Simulation summary

[DFT-r2SCAN] LiPoO2Br (space group P2_1/m), (001) surface plane, film thickness 7.2 Å: surface energy = 0.82 J/m2
[DFT-HSE06] GaCu2Ni3 (space group P-3m1), platinum atom occupying a copper lattice site, on 1 of 12 sublattice sites: density of states within about 0.4 eV of the Fermi level = 0.284 states/eV per atom
[MS0] AlLiP2S6, tellurium atom occupying a phosphorus lattice site in a sheet, on 1 of 8 sublattice sites: net spin moment of the cell = 1 μB, largest spin moment on one atom = 0.289 μB
[DFT-PBEsol] potassium nitrite (space group P2_1/c), (001) surface plane, film thickness 10.1 Å: ionization energy = 5.10 eV
[DFT-PBEsol] Ti5Te4 (space group I4/m), cobalt atom occupying a titanium lattice site (12-fold site), x_Co = 10% (remark: doubtful: the cells may differ in a second way, such as a distortion that only some of them made, so their differences needn't come from the stated change): spin polarisation near the Fermi level = -8.60 %, net spin moment of the cell = 1.479 μB, largest spin moment on one atom = 1.287 μB
[LAK] Mg2SiTe4 (space group I-42m), neutral silicon-on-tellurium antisite, relative to the pure elements, supercell of 56 atoms (remark: doubtful: it includes the strain energy of another functional's geometry): defect formation energy = 2.70 eV
[PBEsol+DMFT] Rh6LaGe4 (space group P-6m2), silicon atom occupying a germanium lattice site (9-fold site), x_Si = 25%: largest lasting moment of a d shell in the paramagnet = 0.048 μB, largest instantaneous moment of a d shell = 1.192 μB
[DFT-r2SCAN] Y2TeS (space group P63/mmc), N substituting for S, 1 in 8: lattice constant a = 4.027 Å, lattice constant c = 13.95 Å, mean distance from the doped site to its 6 nearest neighbours = 2.513 Å, change in volume per atom = -1.742 %
[BEEF-vdW] rock-salt plutonium monoantimonide: density of states within about 0.4 eV of the Fermi level = 3.228 states/eV per atom, spin polarisation near the Fermi level = 90.92 %, largest spin moment on one atom = 5.140 μB; vs experimental value: ordered moment 0.63 μB (for Pu)
[DFT-PBEsol] MoNi2Zn (space group P4/mmm), (110) surface, 5.6 Å film: work function = 4.63 eV
[HSEsol] RuCs4O4 (space group I4/m), (001) surface plane, film thickness 5.9 Å (remark: not the ground state): ionization energy = 2.74 eV
[DFT-PBEsol] AlGaPSb (space group Cm): transverse speed of sound in a polycrystal = 2.909 km/s, elastic Debye temperature = 333.1 K